formula & functional & remark & migration energy of the Al–vacancy pair on Cu sites along [3-2-1] [eV] & migration energy of the Al–vacancy pair on Cu sites along [14-5] [eV] \\
\hline
Al diffusion along the Σ7 (111) twist grain boundary in fcc Cu & PBEsol & the same calculation in r2SCAN missed its lab check & 0.97 & 0.99 \\